{"compound": "tetragonal magnesium zirconium platinum germanide Mg2ZrPt4Ge", "space_group": "P4/mmm", "method": "r2SCAN+SOC", "V/N [Å³ per atom]": 16.2}
{"compound": "orthorhombic niobium vanadium oxide NbVO5", "space_group": "Ama2", "system": "+3.6% biaxial (001) strain at constant perpendicular cell length", "method": "HSE", "theoretical band gap Eg [eV]": 3.32}
{"compound": "hexagonal Hf4InC2Se", "space_group": "P-6m2", "method": "GGA-PBEsol", "electron-phonon resistivity at 300 K [micro-ohm cm]": 14.8}
{"compound": "monoclinic In3GaSbPAs2", "space_group": "Cm", "method": "SCAN+rVV10", "V/N [Å³ per atom]": 27.4}